First-principles data

Sn2GeS2Se4, neutral Ge-on-Sn antisite (next to 3 S and 3 Se) in a sheet, 27-atom cell, from the pure elements | r2SCAN meta-GGA (remark: doubtful: it includes the strain energy of another functional's geometry) | formation energy 0.83 eV
TiMoN2 in P-3m1, (10-10) surface, 5.0 Å film | DFT (PBE) | surface energy 1.77 J/m²
YBiSbO₄Br in No. 139 | MACE-MPA-0+D3(BJ) (machine-learned potential) | bulk modulus 90 GPa
Ge2STe in Cm, Cu substituting for Ge (site 4 of 4), 1 in 16 | RPBE (remark: doubtful: it includes the strain energy of another functional's geometry) | substitution energy 0.39 eV
IrCo₂Ni in No. 156, Li substitutional on Ni, 25% Li | SCAN | density of states within about 0.4 eV of the Fermi level 0.863 states/eV per atom | spin polarisation near the Fermi level -43.24 % | net spin moment of the cell 18.87 μB | largest spin moment on one atom 2.055 μB
Cd₂Mg₇ZnTe₁₀ in No. 6 | DFT (PBEsol) | mean distance from Zn to its 4 nearest neighbours 2.678 Å | mean distance from Mg to its 4 nearest neighbours 2.786 Å
Mg₅In in No. 189, neutral Mg vacancy (next to 3 In and 9 Mg), 36-atom cell | DFT (PBEsol) | mean outward shift of the defect site's first shell of neighbours -0.039 Å | largest shift of a host atom 0.087 Å
hcp Rh (0001) surface, 17.5 Å film | DFT (PBE) | surface energy 1.96 J/m²